{"formula": "orthorhombic MgBe3C8", "sg": "Immm", "xc": "r2SCAN+rVV10", "mean distance from Be to its 2 nearest neighbours [Å]": 1.832}